Simulation summary

Compound & Symmetry & Functional & Result \\
\hline
CsAg$_2$GaF$_6$ & R$\bar{3}$, no. 148 & r²SCAN & electron occupation of the 4p subshell per gallium atom 0.6; occupied Ga 4p band centre relative to the VBM -4.65 eV; electron occupation of the 2p subshell per fluorine atom 5.7; occupied F 2p band centre relative to the VBM -3.29 eV \\
Y$_2$Ni$_4$IrAs$_3$ & P$\bar{4}$m2, no. 115 & r²SCAN & electron occupation of the 4s subshell per arsenic atom 1.6; mean energy of the filled arsenic 4s states measured from the Fermi level -12.38 eV; electron occupation of the 4p subshell per arsenic atom 3.8; mean energy of the filled arsenic 4p states measured from the Fermi level -4.72 eV \\
BaGeP & P2$_1$/m, no. 11 & r²SCAN+rVV10 & electron occupation of the 5p subshell per barium atom 6.0; mean energy of the filled barium 5p states measured from the Fermi level -13.15 eV; electron occupation of the 4s subshell per germanium atom 1.5; mean energy of the filled germanium 4s states measured from the Fermi level -8.65 eV; electron occupation of the 4p subshell per germanium atom 2.8; electron occupation of the 3p subshell per phosphorus atom 4.3 \\
Lu$_5$Ni$_{19}$B$_6$ & P6/mmm, no. 191 & r²SCAN & electron occupation of the 5d subshell per lutetium atom 2.3; mean energy of the filled lutetium 5d states measured from the Fermi level -3.25 eV; electron occupation of the 4f subshell per lutetium atom 14; mean energy of the filled lutetium 4f states measured from the Fermi level -4.60 eV; electron occupation of the 3d subshell per nickel atom 8.8; mean energy of the filled nickel 3d states measured from the Fermi level -2.33 eV \\
Sr(H2PO2)2 & C2/c & r²SCAN+rVV10 & electron occupation of the 1s subshell per hydrogen atom 1.1; occupied H 1s band centre relative to the VBM -3.74 eV; electron occupation of the 3p subshell per phosphorus atom 1.9; occupied P 3p band centre relative to the VBM -4.68 eV; electron occupation of the 2p subshell per oxygen atom 5.1; occupied O 2p band centre relative to the VBM -2.00 eV \\
CaMgAgGa2 & I-4m2 & r²SCAN & electron occupation of the 4d subshell per silver atom 9.8; mean energy of the filled silver 4d states measured from the Fermi level -5.08 eV; electron occupation of the 4s subshell per gallium atom 1.4; mean energy of the filled gallium 4s states measured from the Fermi level -6.42 eV; electron occupation of the 4p subshell per gallium atom 3.0; mean energy of the filled gallium 4p states measured from the Fermi level -2.15 eV \\
SrEuCl$_4$ & P4/mmm, no. 123 & r²SCAN+rVV10 & electron occupation of the 5d subshell per europium atom 0.8; occupied Eu 5d band centre relative to the VBM -5.85 eV; electron occupation of the 4f subshell per europium atom 7.0; occupied Eu 4f band centre relative to the VBM -0.11 eV; electron occupation of the 3p subshell per chlorine atom 5.6; occupied Cl 3p band centre relative to the VBM -5.42 eV \\
Ti$_3$Zn$_2$Al$_2$ & Immm, no. 71 & r²SCAN & electron occupation of the 3d subshell per titanium atom 3.0; mean energy of the filled titanium 3d states measured from the Fermi level -1.30 eV; electron occupation of the 3d subshell per zinc atom 9.9; mean energy of the filled zinc 3d states measured from the Fermi level -7.49 eV; electron occupation of the 3p subshell per aluminum atom 2.8; mean energy of the filled aluminum 3p states measured from the Fermi level -2.83 eV \\
Y$_3$Cu$_4$Ga$_4$ & Immm, no. 71 & r²SCAN & electron occupation of the 4p subshell per gallium atom 2.6; mean energy of the filled gallium 4p states measured from the Fermi level -2.16 eV \\
SrLaGaO$_4$ (strontium lanthanum gallate) & Cmcm, no. 63 & r²SCAN & electron occupation of the 4p subshell per gallium atom 0.7; occupied Ga 4p band centre relative to the VBM -3.30 eV; electron occupation of the 2p subshell per oxygen atom 5.0; occupied O 2p band centre relative to the VBM -1.47 eV \\
La4FeIn & Immm & r²SCAN & electron occupation of the 5s subshell per indium atom 1.2; mean energy of the filled indium 5s states measured from the Fermi level -5.24 eV; electron occupation of the 5p subshell per indium atom 2.2; mean energy of the filled indium 5p states measured from the Fermi level -1.22 eV \\
EuMnOSe & Cmc21 & r²SCAN & electron occupation of the 5d subshell per europium atom 1.1; occupied Eu 5d band centre relative to the VBM -4.61 eV; electron occupation of the 4f subshell per europium atom 6.9; occupied Eu 4f band centre relative to the VBM -0.15 eV; electron occupation of the 3d subshell per manganese atom 5.3; occupied Mn 3d band centre relative to the VBM -3.86 eV \\
Sr2SnO4 & P42/ncm & r²SCAN & electron occupation of the 5s subshell per tin atom 0.6; occupied Sn 5s band centre relative to the VBM -6.18 eV; electron occupation of the 5p subshell per tin atom 0.9; occupied Sn 5p band centre relative to the VBM -3.38 eV; electron occupation of the 2p subshell per oxygen atom 5.2; occupied O 2p band centre relative to the VBM -1.38 eV \\
LaAg$_2$Sb$_2$ & Cmcm, no. 63 & r²SCAN+rVV10 & electron occupation of the 5d subshell per lanthanum atom 2.3; mean energy of the filled lanthanum 5d states measured from the Fermi level -2.65 eV; electron occupation of the 4f subshell per lanthanum atom 0.2; mean energy of the filled lanthanum 4f states measured from the Fermi level -1.61 eV; electron occupation of the 4d subshell per silver atom 9.8; mean energy of the filled silver 4d states measured from the Fermi level -4.90 eV \\
Pd$_7$AuSe$_2$ & I4/mmm, no. 139 & r²SCAN & electron occupation of the 4d subshell per palladium atom 9.3; mean energy of the filled palladium 4d states measured from the Fermi level -2.68 eV; electron occupation of the 5d subshell per gold atom 9.7; mean energy of the filled gold 5d states measured from the Fermi level -3.80 eV; electron occupation of the 4p subshell per selenium atom 4.2; mean energy of the filled selenium 4p states measured from the Fermi level -5.66 eV \\
NbO (niobium monoxide) & Pm$\bar{3}$m, no. 221 & r²SCAN & electron occupation of the 4d subshell per niobium atom 3.6; mean energy of the filled niobium 4d states measured from the Fermi level -3.53 eV; electron occupation of the 2p subshell per oxygen atom 4.8; mean energy of the filled oxygen 2p states measured from the Fermi level -6.97 eV \\
V$_8$N & P4$_2$/mnm, no. 136 & r²SCAN & electron occupation of the 3d subshell per vanadium atom 3.9; mean energy of the filled vanadium 3d states measured from the Fermi level -1.42 eV; electron occupation of the 2p subshell per nitrogen atom 4.1; mean energy of the filled nitrogen 2p states measured from the Fermi level -5.99 eV \\
YWN$_3$ & C2/c, no. 15 & r²SCAN & electron occupation of the 4d subshell per yttrium atom 1.3; occupied Y 4d band centre relative to the VBM -2.38 eV; electron occupation of the 5d subshell per tungsten atom 3.5; occupied W 5d band centre relative to the VBM -3.61 eV; electron occupation of the 2p subshell per nitrogen atom 4.1; occupied N 2p band centre relative to the VBM -2.29 eV \\
NiRhAs$_4$ & P2$_1$/c, no. 14 & r²SCAN & electron occupation of the 3d subshell per nickel atom 8.7; mean energy of the filled nickel 3d states measured from the Fermi level -2.25 eV; electron occupation of the 4d subshell per rhodium atom 8.2; mean energy of the filled rhodium 4d states measured from the Fermi level -2.55 eV; electron occupation of the 4s subshell per arsenic atom 1.7; mean energy of the filled arsenic 4s states measured from the Fermi level -10.75 eV \\
Ba$_6$Cu$_2$Sn$_7$ & C2/m, no. 12 & r²SCAN & electron occupation of the 5p subshell per barium atom 6.0; mean energy of the filled barium 5p states measured from the Fermi level -13.69 eV; electron occupation of the 3d subshell per copper atom 9.8; mean energy of the filled copper 3d states measured from the Fermi level -2.61 eV; electron occupation of the 5s subshell per tin atom 1.7; mean energy of the filled tin 5s states measured from the Fermi level -6.77 eV \\
SrEuO(BO3) & Pnma & r²SCAN & electron occupation of the 2p subshell per oxygen atom 5.0; occupied O 2p band centre relative to the VBM -2.89 eV \\
SeO$_2$ (selenium dioxide) & P4$_1$2$_1$2, no. 92 & r²SCAN & electron occupation of the 4p subshell per selenium atom 2.1; occupied Se 4p band centre relative to the VBM -4.99 eV; electron occupation of the 2p subshell per oxygen atom 4.7; occupied O 2p band centre relative to the VBM -2.86 eV \\
Sr$_2$Ag$_3$InAl$_4$ & P$\bar{4}$m2, no. 115 & r²SCAN & electron occupation of the 4d subshell per silver atom 9.8; mean energy of the filled silver 4d states measured from the Fermi level -5.43 eV; electron occupation of the 5s subshell per indium atom 1.1; mean energy of the filled indium 5s states measured from the Fermi level -6.16 eV; electron occupation of the 5p subshell per indium atom 2.5; mean energy of the filled indium 5p states measured from the Fermi level -3.01 eV \\
RbLi2PbF5 & P4/mmm & r²SCAN & electron occupation of the 4p subshell per rubidium atom 5.9; occupied Rb 4p band centre relative to the VBM -8.07 eV; electron occupation of the 6s subshell per lead atom 1.9; occupied Pb 6s band centre relative to the VBM -4.40 eV; electron occupation of the 6p subshell per lead atom 0.7; occupied Pb 6p band centre relative to the VBM -3.34 eV \\
C8H8Br2N2OSTe & P-1 & r²SCAN+rVV10 & electron occupation of the 3p subshell per sulfur atom 2.7; occupied S 3p band centre relative to the VBM -4.90 eV; electron occupation of the 4p subshell per bromine atom 5.0; occupied Br 4p band centre relative to the VBM -2.82 eV \\
MgFePd$_4$Ga$_2$ & P4/mmm, no. 123 & r²SCAN & electron occupation of the 4p subshell per gallium atom 2.5; mean energy of the filled gallium 4p states measured from the Fermi level -3.64 eV \\
SrSbSe$_3$ & P2$_1$2$_1$2$_1$, no. 19 & r²SCAN+rVV10 & electron occupation of the 5s subshell per antimony atom 1.9; occupied Sb 5s band centre relative to the VBM -8.61 eV; electron occupation of the 5p subshell per antimony atom 2.5; electron occupation of the 4p subshell per selenium atom 4.7; occupied Se 4p band centre relative to the VBM -2.46 eV \\
Mg$_5$In$_4$Sn$_2$ & Pbam, no. 55 & r²SCAN & electron occupation of the 5p subshell per tin atom 3.3; mean energy of the filled tin 5p states measured from the Fermi level -2.75 eV \\
Sc$_4$MgC$_2$Te & P$\bar{6}$m2, no. 187 & r²SCAN & electron occupation of the 3d subshell per scandium atom 1.8; electron occupation of the 2p subshell per carbon atom 3.6; mean energy of the filled carbon 2p states measured from the Fermi level -2.30 eV; electron occupation of the 5s subshell per tellurium atom 1.7; mean energy of the filled tellurium 5s states measured from the Fermi level -12.14 eV; electron occupation of the 5p subshell per tellurium atom 4.6 \\
Y$_2$Pd$_3$Ga$_5$ & Cmc2$_1$, no. 36 & r²SCAN & electron occupation of the 4d subshell per yttrium atom 2.1; mean energy of the filled yttrium 4d states measured from the Fermi level -2.57 eV; electron occupation of the 4d subshell per palladium atom 9.2; mean energy of the filled palladium 4d states measured from the Fermi level -3.61 eV; electron occupation of the 4s subshell per gallium atom 1.1; mean energy of the filled gallium 4s states measured from the Fermi level -6.54 eV \\
BaPt$_3$Ge$_3$ & Pm$\bar{3}$n, no. 223 & r²SCAN & electron occupation of the 4p subshell per germanium atom 2.8; mean energy of the filled germanium 4p states measured from the Fermi level -3.72 eV \\
Zn$_7$Sb$_2$O$_{12}$ & C2/c, no. 15 & r²SCAN & electron occupation of the 3d subshell per zinc atom 9.9; occupied Zn 3d band centre relative to the VBM -4.73 eV; electron occupation of the 5s subshell per antimony atom 0.7; occupied Sb 5s band centre relative to the VBM -8.97 eV; electron occupation of the 5p subshell per antimony atom 1.1; occupied Sb 5p band centre relative to the VBM -5.68 eV \\